detailed balance with unit sticking on optB88-vdW//rev-vdW-DF2 predicts that SiF₂ adsorbed on the Mo(321) surface (remark: the same calculation in rev-vdW-DF2 missed its lab check on binding energies) has a base-10 logarithm of the desorption rate constant in s⁻¹ at 200 °C of -12.8, a base-10 logarithm of the desorption rate constant in s⁻¹ at 300 °C of -7.7 and a base-10 logarithm of the desorption rate constant in s⁻¹ at 400 °C of -4.1.